DFT results

[r²SCAN] tetragonal BaCdFP (space group P4/nmm, #129): root-mean-square displacement of Ba along one axis at 298 K = 0.099 Å, root-mean-square displacement of Cd along one axis at 298 K = 0.106 Å, root-mean-square displacement of P along one axis at 298 K = 0.098 Å, root-mean-square displacement of F along one axis at 298 K = 0.112 Å
[r²SCAN] SrGaGeH (space group P3m1): largest component of the Pockels tensor = 2.01 pm/V, max. electro-optic FOM (n³r) = 66.5 pm/V, largest electro-optic n³r normalised to the permittivity along the field = 3.56 pm/V
[r²SCAN] K2ZrGe2O7 (space group C2/c), at 600 K: size of cubic forces relative to harmonic forces in per cent for classical thermal motion = 23, Γ_4ph as a percentage of Γ_total for heat-carrying phonons = 29, percentage of lattice thermal conductivity from wave-like tunnelling = 51
[r²SCAN] orthorhombic cadmium platinum oxide (CdPt3O6) (space group Cmmm, #65): maximum polar LO phonon wavenumber = 695 cm^-1